GGA-PBEsol predicts that a neutral Al antisite on the In site (Al_In) (site 1 of 2) in indium gallium aluminum oxide (In₂GaAlO₆) (R3) (40-atom supercell) has an avg. 1NN radial relaxation around the defect (+ outward, − inward) of -0.169 angstrom and a largest displacement of a host atom of 0.235 angstrom. GGA-PBEsol gives a neutral Al antisite on the In site (Al_In) (site 3 of 3) in AlIn₃P₂As₂ (Pm) (32-atom supercell) an avg. 1NN radial relaxation around the defect (+ outward, − inward) of -0.139 angstrom and a largest displacement of a host atom of 0.141 angstrom. GGA-PBE gives a neutral vacancy on the Mg sublattice (V_Mg) (site 2 of 3) in magnesium cadmium zinc oxide (Mg₃CdZn₄O₈) (Pm) (32-atom supercell) an avg. 1NN radial relaxation around the defect (+ outward, − inward) of 0.323 angstrom and a largest displacement of a host atom of 0.514 angstrom. LDA predicts that a neutral lattice vacancy (V_Pt) in Pt (R3̄m) (+2.4% biaxial strain in the (111) plane, 27-atom supercell) has an avg. 1NN radial relaxation around the defect (+ outward, − inward) of -0.061 angstrom and a largest displacement of a host atom of 0.066 angstrom. rev-vdW-DF2 gives a neutral vacancy on the Te sublattice (V_Te) (site 5 of 7) in GeBi₂Sb₂Te₇ (P3m1) (36-atom supercell) an avg. 1NN radial relaxation around the defect (+ outward, − inward) of -0.060 angstrom and a largest displacement of a host atom of 0.371 angstrom. r²SCAN+rVV10 gives a neutral vacancy on the Pt sublattice (V_Pt) (next to 1 S and 5 Se) in Pt₃S₂Se₄ (C2/m) (27-atom supercell) (remark: doubtful: the cell, or its vacuum, may be too small for this result) an avg. 1NN radial relaxation around the defect (+ outward, − inward) of 0.118 angstrom and a largest displacement of a host atom of 0.549 angstrom. LDA gives a neutral vacancy on the Al sublattice (V_Al) (site 3 of 3) in Ga₃Al₃AsSb₅ (P1) (24-atom supercell) an avg. 1NN radial relaxation around the defect (+ outward, − inward) of -0.332 angstrom and a largest displacement of a host atom of 0.401 angstrom. PBE+D3(BJ) gives a neutral Mo antisite on the Ta site (Mo_Ta) in TaMoS₃Se (P3m1) (24-atom supercell) an avg. 1NN radial relaxation around the defect (+ outward, − inward) of -0.029 angstrom and a largest displacement of a host atom of 0.031 angstrom. GGA-PBE gives a neutral vacancy on the Sn sublattice (V_Sn) (next to 1 Si and 3 Sn) in ordered Sn₀.₈₇₅Si₀.₁₂₅ (P4̄3m) (32-atom supercell) an avg. 1NN radial relaxation around the defect (+ outward, − inward) of -0.604 angstrom and a largest displacement of a host atom of 0.686 angstrom. r²SCAN predicts that a neutral vacancy on the As sublattice (V_As) (site 3 of 6) in gallium aluminum arsenide (GaAl₂As₃) (Cm) (36-atom supercell) has an avg. 1NN radial relaxation around the defect (+ outward, − inward) of -0.206 angstrom and a largest displacement of a host atom of 0.480 angstrom. GGA-PBE gives a neutral vacancy on the Zn sublattice (V_Zn) (next to 3 S and 1 Se) in ordered ZnS₀.₅Se₀.₅ (R3m) (28-atom supercell) an avg. 1NN radial relaxation around the defect (+ outward, − inward) of -0.017 angstrom and a largest displacement of a host atom of 0.128 angstrom. GGA-PBEsol predicts that a neutral vacancy on the N sublattice (V_N) (next to 2 Al and 2 B) in GaAl₂B₃N₆ (Cm) (36-atom supercell) has an avg. 1NN radial relaxation around the defect (+ outward, − inward) of 0.018 angstrom and a largest displacement of a host atom of 0.288 angstrom. rev-vdW-DF2 gives a neutral Se antisite on the Pt site (Se_Pt) (site 2 of 2) in PtPdSe₂S₂ (P1̄) (24-atom supercell) an avg. 1NN radial relaxation around the defect (+ outward, − inward) of 0.198 angstrom and a largest displacement of a host atom of 0.254 angstrom. GGA-PBEsol predicts that a neutral vacancy on the O sublattice (V_O) (next to 2 Ga) in indium gallium aluminum oxide (InGa₂AlO₆) (Cm) (30-atom supercell) has an avg. 1NN radial relaxation around the defect (+ outward, − inward) of -0.202 angstrom and a largest displacement of a host atom of 0.211 angstrom. r²SCAN predicts that a neutral vacancy on the O sublattice (V_O) (site 1 of 6) in magnesium cadmium zinc oxide (MgCd₂Zn₃O₆) (Cm) (36-atom supercell) has an avg. 1NN radial relaxation around the defect (+ outward, − inward) of -0.156 angstrom and a largest displacement of a host atom of 0.333 angstrom. r²SCAN predicts that a neutral Zr antisite on the Rh site (Zr_Rh) in CuAl2-type Zr₂Rh (24-atom supercell) has an avg. 1NN radial relaxation around the defect (+ outward, − inward) of 0.096 angstrom and a largest displacement of a host atom of 0.104 angstrom. GGA-PBEsol gives a neutral vacancy on the Y sublattice (V_Y) (site 2 of 2) in scandium yttrium aluminum nitride (Sc₂Y₂AlN₅) (R3m) (30-atom supercell) an avg. 1NN radial relaxation around the defect (+ outward, − inward) of 0.155 angstrom and a largest displacement of a host atom of 0.169 angstrom. GGA-PBEsol predicts that a neutral Mo antisite on the vanadium site (Mo_V) in vanadium molybdenum nitride (VMo₃N₄) (P3̄m1) (32-atom supercell) has an avg. 1NN radial relaxation around the defect (+ outward, − inward) of 0.043 angstrom and a largest displacement of a host atom of 0.045 angstrom. GGA-PBE gives a neutral In-on-As antisite in In3GaAs4 (P-43m) (32-atom cell) an avg. 1NN radial relaxation around the defect (+ outward, − inward) of 0.119 angstrom and a largest displacement of a host atom of 0.145 angstrom. GGA-PBEsol predicts that a neutral vacancy on the Hf sublattice (V_Hf) (4-fold site) in Hf₂SnSiO₈ (I4̄m2) (24-atom supercell) has an avg. 1NN radial relaxation around the defect (+ outward, − inward) of -0.008 angstrom and a largest displacement of a host atom of 0.261 angstrom. GGA-PBE gives a neutral vacancy on the Cs sublattice (V_Cs) (site 2 of 2) in Cs₂Rb₂Cl₃Br (Pmm2) (+0.8% biaxial strain in the (100) plane ({110} in the parent tetragonal cell), 32-atom supercell) an avg. 1NN radial relaxation around the defect (+ outward, − inward) of -0.047 angstrom and a largest displacement of a host atom of 0.443 angstrom. r²SCAN gives a neutral vacancy on the Ti sublattice (V_Ti) in titanium tantalum silicide (TiTaSi₄) (Amm2) (30-atom supercell) an avg. 1NN radial relaxation around the defect (+ outward, − inward) of -0.103 angstrom and a largest displacement of a host atom of 0.172 angstrom. r²SCAN gives a neutral vacancy on the Al sublattice (V_Al) (next to 4 P) in Al₃P₂As (P3m1) (24-atom supercell) an avg. 1NN radial relaxation around the defect (+ outward, − inward) of 0.068 angstrom and a largest displacement of a host atom of 0.084 angstrom. GGA-PBEsol gives a neutral vacancy on the Ir sublattice (V_Ir) in Ir-Cu compound IrCu (R3̄m) (32-atom supercell) an avg. 1NN radial relaxation around the defect (+ outward, − inward) of -0.031 angstrom and a largest displacement of a host atom of 0.067 angstrom.